Computed values

Compound  Space group  System  Functional  Remark  top zone-centre optical mode [cm-1]
NbPd₂  Immm  under biaxial strain of -3% in the (100) plane, other dimensions fixed  r2SCAN meta-GGA  without LO-TO splitting  229